[DFT-HSE06] monoclinic ordered PbSe0.5Te0.5 (C2/m, no. 12), In substitutional on Pb (In_Pb) (site 2 of 2), 1 in every 18 substituted: calculated gap between filled and empty levels = 0.000 eV
[HSE06+D3(BJ)] hexagonal ordered In0.25Ga0.75Se (P63mc, no. 186), Si substitutional on Ga (Si_Ga) (site 3 of 3), 1 in every 18 substituted: calculated gap between filled and empty levels = 0.000 eV
[DD-RSH-CAM] HfSnS2Se2 (P3m1), Pb substituting for Sn (next to 6 Se), 1 in 8: calculated gap between filled and empty levels = 0.696 eV
[DFT-HSE06] trigonal In2Al6P5As3 (P3m1, no. 156), neutral P vacancy defect (Vac_P) (site 3 of 5), 48 atoms per supercell: calculated gap between filled and empty levels = 0.000 eV, largest spin moment on one atom = 0.110 μB